First-principles data

When a substitutional As impurity at the Te site (As_Te) in PtTe2 (platinum ditelluride) (#164) (1 out of 18) is calculated with LDA (remark: doubtful: it includes the strain energy of another functional's geometry), the substitution energy is 0.20 eV.
When a substitutional I impurity at the Se site (I_Se) (next to 2 Sn and 1 Zr) in S2Se2SnZr (#6) (1 out of 8) is calculated with PBE+D3(BJ), the substitution energy is -0.67 eV.
When Si substituting for As (next to 1 B) in AlBAs2 (R3m) (1 in 14) is calculated with optB86b-vdW (remark: doubtful: it includes the strain energy of another functional's geometry), the substitution energy is 1.25 eV.
We ran PET-MAD-S 1.6 (machine-learned potential) on In substituting for Ge in rutile GeO2 (P42/mnm) (1 in 8) and found that its substitution energy is 2.75 eV.
When V substituting for Ti in ZrTiNbN3 (I4mm) (1 in 5) is calculated with PBEsol, the substitution energy is 1.66 eV.
We ran MACE-MPA-0 (machine-learned potential) on a substitutional Ru impurity at the Co site (Ru_Co) in CoAl (cobalt aluminide) (#166) (1 out of 16) and found that its substitution energy is -0.23 eV.
When P substituting for Se in HgSe (P3221) (1 in 12) is calculated with PBE, the substitution energy is 1.56 eV.
We ran PBE on a substitutional Te impurity at the I site (Te_I) in Br2Cs3I2Rb (#166) (1 out of 8) (remark: doubtful: it includes the strain energy of another functional's geometry) and found that its substitution energy is 2.59 eV.
We ran LDA on Al substituting for Zn (site 2 of 2) in 4H-ZnS (P63mc) (under +1.6% of biaxial strain in the (0001) plane, 1 in 16) (remark: doubtful: it includes the strain energy of another functional's geometry) and found that its substitution energy is 0.90 eV.
When a substitutional As impurity at the Se site (As_Se) (site 5 of 6) in ordered Sb2S1.5Se1.5 (#6) (1 out of 12) is calculated with MACE-MPA-0+D3(BJ) (machine-learned potential), the substitution energy is 0.98 eV.
We ran SCAN on Cd substituting for Tl in TlBi2 (P6/mmm) (1 in 12) (remark: doubtful: it includes the strain energy of another functional's geometry) and found that its substitution energy is 0.26 eV.
We ran PBEsol on a substitutional Pb impurity at the Hf site (Pb_Hf) in HfSSi (#129) (-1% biaxial strain in the (001) plane, 1/8 doping) and found that its substitution energy is 5.07 eV.